Simulation summary

Calculations on half-Heusler TiCoSb with the RPA on a reaction (on r²SCAN's orbitals) yield an energy to give off solid Sb by the RPA of 1.46 eV per Sb atom.